Simulation summary

Compound & System & Functional & r(Rh···O) of the scissile bond in the transition structure [Å] & Transition-state imaginary-mode wavenumber with immobile slab atoms, sign dropped [cm-1] & net Bader charge of the adsorbate at the transition state [e] & Zero-point vibrational energy correction to the forward reaction barrier [eV] \\
\hline
reaction Rh(acac)(cod)* → Rh(cod)* + acac* on Rh(111) precovered with 5.7 NH per nm² & 1.57 nm² cell, acac: acetylacetonate, cod: 1,5-cyclooctadiene & rev-vdW-DF2 & 2.59 & 39 & -0.69 & -0.12 \\